First-principles data

polar orthorhombic (Pca21) HfO2 with Ti on 12.5% of the cation sites, Hf28Ti4O64 SQS (one configuration), (111) film strained biaxially by +2%, collective polarization reversal with role reversal of polar and spacer layers by r²SCAN (remark: not checked against measurements) -> polarization switching barrier 9.8 meV per formula unit, energy difference between the reversed and initial states at fixed dopant positions -1.2 meV per formula unit, spontaneous polarisation along c, taken as half the switched charge 33.9 μC cm⁻²
scandium-doped HfO2 in the polar Pca2_1 phase, Sc on 6.25% of cation sites with compensating V_O on 1.56% of O sites, (111) film, -3% biaxial strain, Hf30Sc2O63 SQS cell, homogeneous polarization switching via the tetragonal phase by HSE06 on r²SCAN+rVV10 geometries (remark: not checked against measurements) -> polarization switching barrier 24.6 meV per formula unit
polar orthorhombic (Pca21) HfO2 with Ti on 6.25% of the cation sites, (111)-oriented film at -2% biaxial strain, single Hf30Ti2O64 special quasirandom structure, lowest unconstrained polarization-switching path found for 32 formula units by GGA-PBEsol (remark: not checked against measurements) -> polarization switching barrier 25.9 meV per formula unit
polar orthorhombic (Pca21) HfO2 with Se on 1.56% of the anion sites, stress-free, Hf32O63Se cell, uniform polarization reversal with oxygen crossing the cation planes, through Pbcm by LDA (remark: not checked against measurements) -> polarization switching barrier 142.4 meV per formula unit, energy difference between the reversed and initial states at fixed dopant positions 0.1 meV per formula unit, spontaneous polarisation along c, taken as half the switched charge 64.3 μC cm⁻²
holmium-doped HfO2 in the polar Pca2_1 phase, Ho on 12.5% of cation sites with compensating V_O on 3.12% of O sites, no applied stress, one quasirandom Hf28Ho4O62 supercell, single-domain homogeneous reversal by way of the T phase (P4_2/nmc) by GGA-PBEsol (remark: not checked against measurements) -> polarization switching barrier 37.4 meV per formula unit, energy difference between the reversed and initial states at fixed dopant positions 33.1 meV per formula unit, spontaneous polarisation along c, taken as half the switched charge 38.2 μC cm⁻²
polar orthorhombic (Pca21) HfO2 with Ce on 6.25% of the cation sites, ε = +1% (biaxial), (001) film, Hf30Ce2O64 SQS supercell, uniform P reversal, oxygen moving across the cation planes via a Pbcm structure by r²SCAN (remark: not checked against measurements) -> polarization switching barrier 184.3 meV per formula unit, energy difference between the reversed and initial states at fixed dopant positions -0.1 meV per formula unit, spontaneous polarisation along c, taken as half the switched charge 72.1 μC cm⁻²
wurtzite ZnO with Y on 8.33% of the cation sites and compensating vacancies on 4.17% of the cation sites, stress-free, one quasi-random Zn42Y4O48 cell, lowest unconstrained path found for polarization reversal in 48 formula units by r²SCAN (remark: not checked against measurements) -> polarization switching barrier 54.8 meV per formula unit
polar orthorhombic (Pca21) HfO2 with Al on 6.25% of the cation sites and V on 6.25% of the cation sites, stress-free, one quasi-random Hf28Al2V2O64 cell, uniform polarization reversal with oxygen crossing the cation planes, through Pbcm by GGA-PBEsol (remark: not checked against measurements) -> polarization switching barrier 134.1 meV per formula unit, energy difference between the reversed and initial states at fixed dopant positions -6.9 meV per formula unit, spontaneous polarisation along c, taken as half the switched charge 89.0 μC cm⁻²
lutetium-doped ZrO2 in the polar Pca2_1 phase, Lu on 6.25% of cation sites with compensating V_O on 1.56% of O sites, (001)-oriented film at +2% biaxial strain, single Zr30Lu2O63 special quasirandom structure, lowest unconstrained polarization-switching path found for 32 formula units by HSE06 on r²SCAN+rVV10 geometries (remark: not checked against measurements; the path passes a structure below both polar states) -> polarization switching barrier 2.6 meV per formula unit
magnesium-doped HfO2 in the polar Pca2_1 phase, Mg on 6.25% of cation sites with compensating V_O on 3.12% of O sites, (111) film, 0% biaxial strain, Hf30Mg2O62 SQS cell, homogeneous polarization switching via the tetragonal phase by GGA-PBEsol (remark: not checked against measurements; the tetragonal structure is distorted) -> polarization switching barrier 44.4 meV per formula unit, energy difference between the reversed and initial states at fixed dopant positions 2.7 meV per formula unit, spontaneous polarisation along c, taken as half the switched charge 46.9 μC cm⁻²
polar orthorhombic (Pca21) Hf0.75Zr0.25O2 with Si on 6.25% of the cation sites, σ = 0, Hf23Zr7Si2O64 SQS (one configuration), homogeneous P reversal through Pbcm, O anions traversing the metal planes by LDA (remark: not checked against measurements) -> polarization switching barrier 186.2 meV per formula unit, energy difference between the reversed and initial states at fixed dopant positions -0.4 meV per formula unit, spontaneous polarisation along c, taken as half the switched charge 79.3 μC cm⁻²
Ba- and Ta-codoped o-HfO2 (Pca2₁), Ba at 6.25% and Ta at 12.5% of the cation sublattice, no applied stress, one quasirandom Hf26Ta4Ba2O64 supercell, single-domain homogeneous reversal by way of the T phase (P4_2/nmc) by r²SCAN+rVV10 (remark: not checked against measurements; the tetragonal structure is no minimum here, so the path may pass by others) -> polarization switching barrier 55.1 meV per formula unit, energy difference between the reversed and initial states at fixed dopant positions -16.7 meV per formula unit, spontaneous polarisation along c, taken as half the switched charge 53.5 μC cm⁻²
wurtzite ZnO with Na on 8.33% of the cation sites and compensating vacancies on 4.17% of the O sites, stress-free, one quasi-random Zn44Na4O46 cell, uniform polarization reversal through the layered hexagonal structure by r²SCAN (remark: not checked against measurements) -> polarization switching barrier 90.3 meV per formula unit, energy difference between the reversed and initial states at fixed dopant positions -4.3 meV per formula unit, spontaneous polarisation along c, taken as half the switched charge 78.6 μC cm⁻²
polar o-phase (Pca21) ZrO2 containing uncompensated O vacancies at a site concentration of 1.56%, (001) film at -2% biaxial strain, Zr32O63 cell, lowest unconstrained path found for polarization reversal in 32 formula units by HSE06 on r²SCAN+rVV10 geometries (remark: not checked against measurements; the path passes a structure below both polar states; a path that begins at a vacancy wasn't tried) -> polarization switching barrier 32.5 meV per formula unit
wurtzite AlN with Zn on 4.17% of the cation sites and O on 4.17% of the anion sites, fully relaxed, one Al46Zn2N46O2 SQS, lowest unconstrained polarization switching pathway found for 48 f.u. by GGA-PBEsol (remark: not checked against measurements) -> polarization switching barrier 88.2 meV per formula unit
Zn and Zr co-doped wurtzite GaN (8.33% and 8.33% of cation sites, respectively), biaxially strained (0%) (0001) film, single Ga40Zn4Zr4N48 SQS, coherent polarization reversal through the layered hexagonal phase by r²SCAN+rVV10 (remark: not checked against measurements) -> polarization switching barrier 446.8 meV per formula unit, energy difference between the reversed and initial states at fixed dopant positions 0.3 meV per formula unit, spontaneous polarisation along c, taken as half the switched charge 126.7 μC cm⁻²